DFT results

We ran LDA (VWN) on AlPS$_{4}$ (I222) (remark: doubtful: it includes the strain energy of another functional's geometry) and found that its energy relative to the P-42c structure is 14.81 meV/atom.